SnGeSb4Se8 (P2/m, No. 10) was studied in r²SCAN, where its mean distance from the Se site to its 6 nearest neighbours equals 3.106 Å.
SnGe2Se3 (C2/m, No. 12) was studied in GGA-PBE, where its mean distance from the Se site to its 6 nearest neighbours equals 2.902 Å.
Within GGA-PBEsol, Zn2Mg3Se5 (C2/m, No. 12) is found to have a mean distance from the Se site to its 6 nearest neighbours of 2.692 Å.